Formula, Space group, Method, Remark, Pugh's ratio B/G, vl [km/s], Transverse sound velocity [km/s], Average sound velocity [km/s], TD [K], Minimum lattice thermal conductivity κ_min [W/(m K)]
V5FeSi2, P-4m2, r2SCAN, "metallic, and in good metals electrons carry most of the heat", 1.52, 7.68, 4.55, 5.04, 650, 1.8
SrAu2Zn2In, P-3m1, r2SCAN, "metallic, and in good metals electrons carry most of the heat", 2.39, 3.39, 1.76, 1.97, 210, 0.50
BaCrF4, I4/mcm, r2SCAN+U, -, 3.17, 4.45, 2.10, 2.36, 274, 0.73
Ti5SiSb3, P6_3/mcm, r2SCAN, "metallic, and in good metals electrons carry most of the heat", 1.61, 5.88, 3.43, 3.80, 435, 1.0
TiPd5Al2, I4/mmm, r2SCAN, "metallic, and in good metals electrons carry most of the heat", 2.77, 5.45, 2.69, 3.02, 369, 1.0
Sn2In3IrLa3, P-62m, r2SCAN, "metallic, and in good metals electrons carry most of the heat", 1.59, 3.95, 2.31, 2.56, 255, 0.53
TmPO4, I4_1/amd, r2SCAN, -, 2.16, 6.46, 3.46, 3.86, 510, 1.5
Ga4As3N, P-43m, r2SCAN, "metallic, and in good metals electrons carry most of the heat", 1.68, 5.34, 3.08, 3.42, 379, 0.89
EuHBr, P4/nmm, r2SCAN, -, 1.59, 3.34, 1.95, 2.17, 235, 0.53
AlCoTi, P-62m, r2SCAN, "metallic, and in good metals electrons carry most of the heat", 2.18, 6.65, 3.54, 3.96, 493, 1.3
W2V3, C2/m, r2SCAN, "metallic, and in good metals electrons carry most of the heat", 4.05, 5.15, 2.22, 2.51, 308, 0.91
TaGaMg2N4, Pmn2_1, r2SCAN, -, 2.17, 6.42, 3.43, 3.83, 490, 1.4